compound; symmetry; system; method; remark; γ_surf [J/m^2]; measured
Ir2CoNi; I-4m2; (100) surface, 3.6 Å film; HSEsol; doubtful: it includes the strain energy of another functional's geometry; 1.86; -
NbMo2Al8; C2/m; (100) surface, 13.6 Å film; HSE06; doubtful: it includes the strain energy of another functional's geometry; 2.19; -
Ti4C2PSe; P-6m2; (11-20) surface, 6.4 Å film; HSE06; doubtful: it includes the strain energy of another functional's geometry; 2.22; -
S1 Sb2 W1(110) surface; C2/m; 6.3 Å thick; HSE06; doubtful: it includes the strain energy of another functional's geometry; 0.90; -
L12 YPd3; Pm-3m; (111) surface, 9.4 Å film; LDA; doubtful: it includes the strain energy of another functional's geometry; 1.76; -
hcp Ag; P63/mmc; (10-11) surface, 4.4 Å film; HSE06; doubtful: it includes the strain energy of another functional's geometry; 0.83; Ag (Fm-3m): mean surface energy 1.13 J/m² (solid-vapor)
Mo1 Rh3 Zn2(101) surface; P4/mmm; 8.2 Å thick; LDA; doubtful: it includes the strain energy of another functional's geometry; 2.61; -
BaC2; C2/c; (010) surface, 9.4 Å film; HSE06; -; 0.63; -